DFT results

TiSiO4 (C2) | DFT-PBEsol | average distance between Ti and its 4 nearest neighbours 1.801 Å
TiGeSi2N4O2 (P1) | DFT-PBE | average distance between Ti and its 4 nearest neighbours 1.890 Å